Calculated properties

ZnGa6Sn2 [C2/m, No. 12]; r²SCAN; imaginary part of the interband dielectric function at 3 eV 13; imaginary part of the interband dielectric function at 5 eV 2.9
WN [Pnma, No. 62]; r²SCAN; imaginary part of the interband dielectric function at 3 eV 17; imaginary part of the interband dielectric function at 5 eV 9.0
Hf3Pd12Ag [P4/mmm, No. 123]; r²SCAN; imaginary part of the interband dielectric function at 3 eV 18; imaginary part of the interband dielectric function at 5 eV 7.8
ordered Ba0.5Sr0.5Hg2 [P6/mmm, No. 191]; r²SCAN; imaginary part of the interband dielectric function at 3 eV 8.4; imaginary part of the interband dielectric function at 5 eV 3.6
Y2RhCu3Ge4 [P-4m2, No. 115]; r²SCAN; imaginary part of the interband dielectric function at 0.5 eV 62; imaginary part of the interband dielectric function at 0.75 eV 45; imaginary part of the interband dielectric function at 1 eV 30; imaginary part of the interband dielectric function at 1.25 eV 23; imaginary part of the interband dielectric function at 1.5 eV 19; imaginary part of the interband dielectric function at 2 eV 15
LaNiSb2 [I4/mmm, No. 139]; r²SCAN; imaginary part of the interband dielectric function at 3 eV 10; imaginary part of the interband dielectric function at 5 eV 11
Ti2CrNi [P4/mmm, No. 123]; r²SCAN; imaginary part of the interband dielectric function at 3 eV 24; imaginary part of the interband dielectric function at 5 eV 9.7
Sr2Cu4Zn3Ga [P-4m2, No. 115]; r²SCAN; imaginary part of the interband dielectric function at 3 eV 4.5; imaginary part of the interband dielectric function at 5 eV 3.8
Ca2ScPd9 [P4/mmm, No. 123]; r²SCAN; imaginary part of the interband dielectric function at 0.5 eV 37; imaginary part of the interband dielectric function at 0.75 eV 12; imaginary part of the interband dielectric function at 1 eV 18; imaginary part of the interband dielectric function at 1.25 eV 19; imaginary part of the interband dielectric function at 1.5 eV 20; imaginary part of the interband dielectric function at 2 eV 21
LiB15 [Imma, No. 74]; r²SCAN; imaginary part of the interband dielectric function at 0.5 eV 0.03; imaginary part of the interband dielectric function at 0.75 eV 0.09; imaginary part of the interband dielectric function at 1 eV 0.07; imaginary part of the interband dielectric function at 1.25 eV 0.33; imaginary part of the interband dielectric function at 1.5 eV 0.77; imaginary part of the interband dielectric function at 2 eV 2.4
Sc2IrIn [P4/mmm, No. 123]; r²SCAN; imaginary part of the interband dielectric function at 3 eV 12; imaginary part of the interband dielectric function at 5 eV 14
Hf2Te3 [P21/m, No. 11]; r²SCAN+rVV10; imaginary part of the interband dielectric function at 3 eV 11; imaginary part of the interband dielectric function at 5 eV 8.4